Computed values

According to PBEsol on HSE06 geometries, an Y monovacancy paired with Y-site Ge in cubic O3Y2 (charge -1, spin 1/2, on the Y site with 6 O at a mean 2.28 Å and the Y site with 6 O at a mean 2.28 Å, about C1 symmetry, nucleus: Y with 6 O at 2.20 to 2.49 Å, 2.21 Å from the atom with the most spin) (remark: this charge is never the stable one; the isotropic part lacks core polarization) has a ⁸⁹Y Fermi contact coupling a_iso of 7.69 MHz and an A_dip(⁸⁹Y) (A∥ = A_iso + 2A_dip) of -0.14 MHz.